Simulation summary

Within rev-vdW-DF2, atomic hydrogen on the aluminum/iridium-terminated IrAl(110) surface precovered with fluorine at 11.7 atoms/nm² (A = 1.02 nm²) (remark: the surface itself rearranges; the layer has a lower arrangement that the search missed; may include a further rebuilding of the surface) is found to have a shortest bond from adsorbate H to surface Ir of 1.62 Å.